Computed values

Calculations on La2Co7PtSi2 (space group C2/m, monoclinic) with DFT (LDA) (remark: doubtful: it includes the strain energy of another functional's geometry) yield an enthalpy of mixing ΔH_mix from the Cmmm end members LaPt4Si and LaCo4Si of -44.36 meV per atom.